Computed values

Within r²SCAN, HfRhCu2 (I4/mmm) is found to have a formation enthalpy of -0.5 eV per atom.